Calculations on Zr10Pb7 (P-31m) with DFT-PBEsol yield a density of 10.09 g/cc, a mean nearest-neighbor separation of 2.921 Å, an a of 8.693 Å, a unit cell dimension c of 5.943 Å and a mean first-shell distance ⟨R⟩ for the Pb site of 3.171 Å.
Calculations on B2 AlNi (Pm-3m) (+4.5% biaxial strain in the (111) plane) with DFT-PBE yield a wavenumber of the lowest-lying optical phonon at the Brillouin zone centre (negative if imaginary) of 219.6 cm^-1.
Calculations on ordered CdSe0.75S0.25 (P-43m) (+1% biaxial strain in the (001) plane) with DFT-PBE yield a density of 5.142 g/cc, a mean nearest-neighbor separation of 2.630 Å, a minimum first-shell distance around Se of 2.683 Å, a longest center-to-vertex distance in the Se coordination polyhedron of 2.684 Å and an ε⊥ (normal to the (001) plane) of -1.419 %.
With SevenNet-l3i5 (machine-learned potential), we obtain for SrCdHf2O6 (Fm-3m) a wavenumber of the lowest-lying optical phonon at the Brillouin zone centre (negative if imaginary) of -215.7 cm^-1.
Calculations on HfMoSe3Te (P3m1) (+1.12% shear strain between [11-20] and [0001]) with r2SCAN+rVV10 yield a calculated energy gap of 0.00 eV.
With DFT-PBEsol, we obtain for NiAl2 (Cmcm) a density of states within about 0.2 eV of the Fermi energy of 0.421 states/eV per atom, an intraband plasma frequency ωp (isotropic average) of 5.868 eV and a direction-averaged ρλ of 9.872 10⁻¹⁶ Ω m².
With PBE+D3(BJ), we obtain for ordered W0.75Mo0.25S2 (Imm2) (+2% uniaxial strain along [100], other dimensions held) (remark: doubtful) an electron effective mass m* of 0.61 m0.
Calculations on ordered Ga0.5Al0.5As0.5Sb0.5 (P3m1) (-1.6% biaxial strain in the (0001) plane) with DFT-PBE yield an ε⊥ (normal to the (0001) plane) of 0.657 %.
Calculations on TaNbZr2Si4 (Pmmm) (at 2.5 GPa) with DFT-PBE yield a density of states within about 0.2 eV of the Fermi energy of 0.455 states/eV per atom.
Calculations on PbSeO3 (P21/m) (-0.5% uniaxial strain along [100]) with PBE0@PBE yield a calculated energy gap of 4.66 eV. Measurements on unstrained PbSeO3 (P21/m) find a band gap of 3.17 eV.
With optB86b-vdW, we obtain for PbSn2SSe2 (P-3m1) (-1.2% biaxial strain in the (11-20) plane) a V/N of 26.4 A^3/atom.
Calculations on Cu2CdSn (P-6m2) with DFT-PBEsol yield a V/N of 17.9 A^3/atom.
Calculations on TiOs2 (P63/mmc) with DFT-r2SCAN yield a density of states within about 0.4 eV of the Fermi energy of 0.958 states/eV per atom.
With DFT-PBE, we obtain for SnSrTi2O6 (Amm2) a calculated energy gap of 1.86 eV.
Calculations on ordered Mg0.5Cd0.5Te (P3m1) (+3% uniaxial strain along [11-20], other dimensions held) with PET-MAD-S 1.6 (machine-learned potential) yield a strain-induced change in total energy of 5.300 meV atom⁻¹ and an axial stress under uniaxial loading (tensile positive) of 1.611 GPa.
Calculations on Na3Ag2F5 (I4/mmm) with SevenNet-l3i5 (machine-learned potential) yield a V/N of 14.3 A^3/atom.
Calculations on Cu2ZnO4 (I41/amd) (-1% biaxial strain in the (110) plane) with DFT-PBE yield a V/N of 11.5 A^3/atom.
With r2SCAN+D4, we obtain for ZnAl2SiO6 (P-3m1) an orientationally averaged effective hole mass (harmonic average) of 1.397 m0.
With CHGNet 0.3.0 (machine-learned potential), we obtain for cubic CsSnBr3 (Pm-3m) (+1.6% biaxial strain in the (001) plane) a V/N of 42.2 A^3/atom.
With DFT-PBEsol, we obtain for NiCu2 (I4/mmm) (remark: doubtful) a density of states within about 0.2 eV of the Fermi energy of 0.629 states/eV per atom.
Calculations on CoNi3Al4 (R-3m) (+1.5% biaxial strain in the (0001) plane) with DFT-PBEsol yield a V/N of 11.9 A^3/atom.
Calculations on RhCo (R-3m) (+2.4% biaxial strain in the (11-20) plane) with LAK yield a density of states within about 0.2 eV of the Fermi energy of 0.833 states/eV per atom, a mean carrier speed at the Fermi energy of 4.741 10⁵ m/s, an electron spin polarization in an energy window around EF of -56.87 % and a largest atomic spin magnetic moment of 2.211 μB.
With DFT-r2SCAN, we obtain for Ga7Te10 (R32) (at 2 GPa) a relative change in volume ΔV/V0 of -7.301 %.
With GFN1-xTB (tight binding), we obtain for Ru11Rh (Amm2) (-2.4% biaxial strain in the (010) plane) a strain-induced change in total energy of 24.56 meV atom⁻¹ and an average in-plane normal stress (+ tensile, − compressive) of -12.43 GPa.
With DFT-PBE, we obtain for a sheet of SnTi2TeS2Se3 a density of states within about 0.2 eV of the Fermi energy of 0.288 states/eV per atom.
Calculations on TiPt3Si3Ge (Pm) (+2% uniaxial strain along [010], other dimensions held) with DFT-PBEsol yield a density of states within about 0.2 eV of the Fermi energy of 0.543 states/eV per atom.
Calculations on ordered Ge0.5Si2.5N4 (Pm) (+3% biaxial strain in the (001) plane) with revPBE yield an electron effective mass m* of 0.51 m0.
Calculations on KLaTi2O6 (P4/mmm) with DFT-PBEsol (remark: doubtful) yield an electron effective mass m* of 0.58 m0.
Calculations on AgNiAl2 (R3m) with EAM (force field) (remark: doubtful: it relaxed to a cell whose proportions differ from the given one's by over 8%) yield a V/N of 15.5 A^3/atom.
With MACE-MPA-0 (machine-learned potential), we obtain for HfZrMo2O8 (C222) a compression modulus of 160 GPa.
With rev-vdW-DF2, we obtain for ScGe2SbSe5 (P3m1) (+3% uniaxial strain along [1-100], other dimensions held) a mean nearest-neighbor separation of 2.708 Å, a minimum first-shell distance around Ge of 2.706 Å and a longest center-to-vertex distance in the Ge coordination polyhedron of 3.020 Å.
With DFT-PBEsol, we obtain for Zn4ReGa (F-43m) a density of 10.38 g/cc, a mean nearest-neighbor separation of 2.575 Å, an a of 6.919 Å and an average distance from the Zn site to its 6 nearest neighbors of 2.446 Å.